Calculated properties

r²SCAN + spin-orbit coupling run on Fe6Rh5Pd [Immm] finished: magnetic anisotropy constant K = 0.024 MJ/m³, magneto-crystalline anisotropy energy E_MCA = 0.0040 meV per magnetic atom
r²SCAN + spin-orbit coupling run on MgCoNi [Imma] finished: magnetic anisotropy constant K = 0.82 MJ/m³, magneto-crystalline anisotropy energy E_MCA = 0.10 meV per magnetic atom, μ₀H_a = 3.4 T, magnetic hardness parameter κ = 1.66, BH_max limit = 75 kJ/m³
r²SCAN + spin-orbit coupling run on V11Al [Immm] finished: magnetic anisotropy constant K = 0.014 MJ/m³, magneto-crystalline anisotropy energy E_MCA = 0.0024 meV per magnetic atom
r²SCAN + spin-orbit coupling run on FeCo6 [C2/m] finished: magnetic anisotropy constant K = 0.012 MJ/m³, magneto-crystalline anisotropy energy E_MCA = 0.0008 meV per magnetic atom
r²SCAN + spin-orbit coupling run on YBiCr2O6 [R3] finished: magnetic anisotropy constant K = 0.13 MJ/m³, magneto-crystalline anisotropy energy E_MCA = 0.046 meV per magnetic atom
r²SCAN + spin-orbit coupling run on TiMnRuGa [F-43m] finished: magnetic anisotropy constant K = 0.036 MJ/m³, magneto-crystalline anisotropy energy E_MCA = 0.013 meV per magnetic atom
r²SCAN + spin-orbit coupling run on Ni7Pt5 [C222] finished: magnetic anisotropy constant K = 0.43 MJ/m³, magneto-crystalline anisotropy energy E_MCA = 0.059 meV per magnetic atom, μ₀H_a = 2.1 T
r²SCAN + spin-orbit coupling run on VO [Pmmn] finished: magnetic anisotropy constant K = 0.091 MJ/m³, magneto-crystalline anisotropy energy E_MCA = 0.011 meV per magnetic atom
r²SCAN + spin-orbit coupling run on Mn5Al [Cmmm] finished: magnetic anisotropy constant K = 0.047 MJ/m³, magneto-crystalline anisotropy energy E_MCA = 0.0052 meV per magnetic atom
r²SCAN + spin-orbit coupling run on Y3Co2Ni [P4/mmm] finished: magnetic anisotropy constant K = -0.11 MJ/m³, magneto-crystalline anisotropy energy E_MCA = -0.041 meV per magnetic atom
r²SCAN + spin-orbit coupling run on Co5IrPt6 [Immm] finished: magnetic anisotropy constant K = 2.49 MJ/m³, magneto-crystalline anisotropy energy E_MCA = 0.51 meV per magnetic atom, μ₀H_a = 6.6 T, magnetic hardness parameter κ = 1.86, BH_max limit = 180 kJ/m³
r²SCAN + spin-orbit coupling run on La3MnC3 [Cmcm] finished: magnetic anisotropy constant K = 0.047 MJ/m³, magneto-crystalline anisotropy energy E_MCA = 0.038 meV per magnetic atom